Computed values

| Compound | Symmetry | experiment | Theory | Bulk modulus K [GPa] |
|---|---|---|---|---|
| huntite-type yttrium aluminium borate | - | - | revPBE+D3 | 194 |
| rock-salt burnt lime | Fm3̄m | bulk modulus 117 GPa | PET-OMAD, Reuss's bound at 300 K, on a structure that the potential relaxed and DFT didn't | 105 |